{"compound": "ScFeO3", "space_group": "R-3c, rhombohedral", "method": "r2SCAN+SOC", "calculated band gap E_g [eV]": 0.22}
{"compound": "Co2Sn3Ge", "space_group": "Pn-3m, cubic", "method": "SevenNet-0 (machine-learned potential)", "transverse acoustic velocity v_T in polycrystalline form [km/s]": 1.572, "θ_D^el [K]": 198.7}
{"compound": "CeAu2Cd", "space_group": "Fm-3m", "method": "DFT-PBEsol", "mass density [g cm⁻³]": 12.65, "mean distance to the closest neighbouring atom [angstrom]": 3.021, "lattice constant a [angstrom]": 6.976, "average distance from the Cd site to its 8 nearest neighbors [angstrom]": 3.021}
{"compound": "AlB3N4", "space_group": "P-43m, cubic", "system": "-1% [110] uniaxial strain", "method": "GFN1-xTB (tight binding)", "calculated lowest direct bandgap [eV]": 5.259}
{"compound": "Sc3Pd2Cu", "space_group": "P4/mmm", "method": "DFT (LDA)", "remark": "doubtful: the average over energy may be far from the value at the Fermi level itself, and can even change the other way", "N(E) within ~0.2 eV of E_F [states/eV per atom]": 0.773}
{"compound": "AgTaTe3", "space_group": "Cmcm, orthorhombic", "method": "PET-OMat-S (machine-learned potential)", "cell volume per atom [A^3/atom]": 26.5}
{"compound": "Cd2SrO3", "space_group": "P-3m1, trigonal", "method": "rSCAN", "calculated lowest direct bandgap [eV]": 1.244}
{"compound": "MgPtSn", "space_group": "F-43m, cubic", "method": "MS-PBEl", "formation energy per atom [eV per atom]": -0.73}
{"compound": "SiO2", "space_group": "P6_322, hexagonal", "system": "+1.6% [0001] uniaxial strain", "method": "DFT-PBEsol", "energy difference ΔE with respect to the unstrained lattice [meV per atom]": 2.713, "uniaxial tensile stress (negative in compression) [GPa]": 3.453}
{"compound": "B2SbAs", "space_group": "P-4m2, tetragonal", "method": "DFT-PBEsol", "mean phonon thermal conductivity κ_ph at a temperature of 300 K [W m⁻¹ K⁻¹]": 284.1, "κ_lat ⊥ c at 300 K [W m⁻¹ K⁻¹]": 325.8, "lattice thermal conductivity in the c direction at 300 K [W m⁻¹ K⁻¹]": 200.5, "average κ_L at 300 K (isotopically pure) [W m⁻¹ K⁻¹]": 370.2}
{"compound": "MgLaAgAu", "space_group": "R3m", "method": "DFT-PBEsol", "ρ × λ (directional average) [10⁻¹⁶ Ω m²]": 11.84, "resistivity–mean free path product in the basal plane [10⁻¹⁶ Ω m²]": 9.931, "Poisson's ratio (Voigt–Reuss–Hill average)": 0.330, "polycrystalline longitudinal sound velocity [km/s]": 3.466, "transverse acoustic velocity v_T in polycrystalline form [km/s]": 1.745, "θ_D^el [K]": 205.3}
{"compound": "YPd3Au2", "space_group": "Cmmm, orthorhombic", "method": "DFT-PBEsol", "cell volume per atom [A^3/atom]": 18.2}